At the B3LYP-D4/C-PCM level, the intermediate in the aqueous cleavage of the Si-H bond of SiH-H on an edge of a ten-atom cage cut from silicon and capped with H, as on a (100) face (a cluster model of silicon) by HF2⁻ with NH4⁺ (3 further explicit waters, etchant at 1 mol/L, its parts already together, associative path; at this point: adduct) shows a Si–H_LG distance (LG: leaving group) of 1.491 Å, an internuclear separation R(Si–F) of the new bond of 1.855 Å and an angle between the newly formed bond and the leaving-group bond of 88 deg.